Simulation summary

formula; symmetry; method; result
V2CrCo3Ga2; Pn-3m; r2SCAN; "field gradient Vzz (V) -0.73 ×10²¹ V/m²; field gradient's asymmetry (V) 0.00; quadrupole coupling size (V) 0.916 MHz; highest NQR line (V) 0.196 MHz; field gradient Vzz (Cr) 0.00 ×10²¹ V/m²; field gradient Vzz (Co) -1.45 ×10²¹ V/m²"
Mg6ZnAl; P-6m2; r2SCAN; "absorption of a small sphere in water (400 to 700 nm) 5.5 μm²/μm³; absorption of a small sphere in water (700 to 1350 nm) 1.5 μm²/μm³"
Pt5CdP; P4/mmm; r2SCAN; "colour CIELAB (L*) 83; colour CIELAB (a*) -1; colour CIELAB (b*) 1; colour CIELAB (C*) 2"
MgZrAu; P6_3/mmc; r2SCAN; "absorption of a small sphere in water (400 to 700 nm) 15 μm²/μm³; absorption of a small sphere in water (700 to 1350 nm) 7.2 μm²/μm³"
Pd5CuGa6; Cmmm; r2SCAN; "mean Bader basin volume (Pd) 16.8 Å³; mean Bader basin volume (Cu) 12.9 Å³; mean Bader basin volume (Ga) 12.6 Å³"
Ba8As5O; I-4; r2SCAN+rVV10; "states at the Fermi level per eV per atom of its element (Ba 5d) 0.23; states at the Fermi level per eV per atom of its element (As 4s) 0.005; states at the Fermi level per eV per atom of its element (As 4p) 1.46; states at the Fermi level per eV per atom of its element (O 2p) 0.049"
RbVO2(HPO4); Pbca; r2SCAN; "electrons per atom (filled shells, Rb 4p) 6.0; band centre from the valence band top (filled shells, Rb 4p) -7.92 eV; electrons per atom (filled shells, V 3d) 2.9; band centre from the valence band top (filled shells, V 3d) -3.14 eV; electrons per atom (filled shells, H 1s) 0.4; band centre from the valence band top (filled shells, H 1s) -7.56 eV"
ordered Zr0.5Ti0.5S3; Pm; r2SCAN+rVV10; "hole mass (along a) 0.43 m_e; hole mass (along b) 0.91 m_e; hole mass (normal to the ab plane) 24 m_e"
C20H24Mo2N2O8; P-1; r2SCAN+rVV10; "quadrupole coupling size (Mo) 3.34 MHz; highest NQR line (Mo) 0.981 MHz"
GdCo3O6; C2/m; r2SCAN+U shifted to the HSE06 gap; "refractive index at long wavelengths 2.23; electronic permittivity 4.97; refractive index at 589 nm 2.31; birefringence at long wavelengths 0.101; birefringence at 589 nm 0.119; Abbe number 20"
Mg3Ir2Si3; Pnma; r2SCAN; "states at Fermi level with spin-orbit coupling 0.25 per eV per atom; cohesive energy with spin-orbit coupling 4.51 eV/atom"
V4CoPt5; Pmmm; r2SCAN; "log moment slope with log volume 3.12; hydrostatic bulk modulus 219 GPa"
K2HfCl2F4; C2/m; r2SCAN; distance to the next valence band 0.00 eV
KBiGeO4; P21/m; r2SCAN + SOC; r2SCAN gap with the coupling 3.23 eV
DyHoCBr2; P3m1; r2SCAN+rVV10; "hole mass (in the ab plane) 1.1 m_e; hole mass (along c) 22 m_e"
Ba2SiSe4; Ama2; r2SCAN+rVV10; "electron density of states mass 0.64 m_e; effective density of conduction states at 300 K 1.3e+19 per cm³; distance to the next conduction band 0.13 eV; hole mass 1.8 m_e; hole density of states mass 2.9 m_e; effective density of valence states at 300 K 1.3e+20 per cm³"